DFT results

the reaction H2O2* → 2 OH* on Rh(111) precovered with 1.3 hfac per nm², 1.57 nm² cell, hfac: hexafluoroacetylacetonate / harmonic transition-state theory on r2SCAN+rVV10//rev-vdW-DF2 (remark: the same calculation in rev-vdW-DF2 missed its lab check on clean surfaces' barriers; an adsorbed state may be short-lived; the saddle is mainly another motion than the bond's breaking; the slab's lower magnetic state isn't used) / log10(k1/s⁻¹), forward step, T = 200 °C: 12.1 / log10(k1/s⁻¹), forward step, T = 300 °C: 12.1 / log10(k1/s⁻¹), forward step, T = 400 °C: 12.1
fluorinated anatase TiO2(101), with 10.3 F per nm², reaction Ti* + F* + HNMe2(g) → Ti(NMe2)* + HF(g) at a top Ti atom (originally bonded to 4 O and 2 F), 1.16 nm² cell / RPBE//r2SCAN+rVV10 (remark: not checked against measurements) / ΔE of ligand uptake: 0.81 eV